Computed values

According to HSE06, a Sc dopant on an Al site (ScAl) in α-Al₂O₃ [No. 167] (charge +1, spin 1/2, about C1 symmetry, nucleus: Al with 6 O at 1.84 to 1.97 Å, 1.92 Å from the atom with the most spin) (remark: the sign means little, as η is near 1) has a ²⁷Al quadrupolar coupling constant of 2.69 MHz and an electric field gradient asymmetry parameter of 0.96.
According to r2SCAN on HSE06 geometries, the complex formed by a Hf dopant on an Al site and an Y dopant on an Al site (HfAl–YAl) in w-AlN (charge -1, spin 1, about Cs symmetry, nucleus: Al with 4 N at 1.82 to 1.90 Å, 5.47 Å from the atom with the most spin, mean of 2 alike) (remark: the sign means little, as η is near 1) has a ²⁷Al quadrupolar coupling constant of -4.23 MHz.